Simulation summary

Calculations on an O atom (bonded to 2 Ga and 1 Zn at 1.80 to 1.92 Å) in amorphous InGaZnO4 (defect-free, quenched sample 8) with r2SCAN (remark: such values missed their lab check; a learned potential made the glass) yield an electric quadrupole coupling constant C_Q of the O-17 nucleus of 4.37 MHz and a η (EFG) of 0.60.
Calculations on an O atom (bonded to 1 In, 1 Ga and 1 Zn; 3.36 Å from the defect) at an O vacancy holding one H (charge +1; as H on metal; the missing O was bonded to 2 In and 2 Zn; nearest metals In at 2.0 Å, Zn at 2.2 Å, In at 2.3 Å, Zn at 2.6 Å and In at 3.4 Å) in amorphous In-Ga-Zn-O (In:Ga:Zn = 4:2:3) with HSE06 on r2SCAN geometries (remark: such values missed their lab check; a learned potential made the glass) yield an electric quadrupole coupling constant C_Q of the O-17 nucleus of 4.37 MHz.
With HSE06 on r2SCAN geometries, we obtain for an O atom (bonded to 1 In, 1 Ga and 1 Zn at 1.83 to 2.13 Å) in amorphous In-Ga-Zn-O (In:Ga:Zn = 2:2:1) (defect-free, quenched sample 8) (remark: such values missed their lab check; a learned potential made the glass) an electric quadrupole coupling constant C_Q of the O-17 nucleus of 6.23 MHz.